Calculated properties

PBE predicts that RuLiGe (P4/nmm) has a mass density of 6.01 g/cm^3, an energy of cohesion of 4.26 eV per atom and a density of states at the Fermi level of 0.82 per eV per atom.